Simulation summary

compound; system; theory; remark; ΔE_rxn (species adsorbed separately) [eV]
Si2H6* + I* → SiH3SiH2* + HI* on Si-terminated Mo3Si(110) with an I precoverage of 5.9 per nm²; simulation cell of 1.35 nm² in the surface plane; RPBE//rev-vdW-DF2; "not checked against measurements; it may split as it lands"; 0.26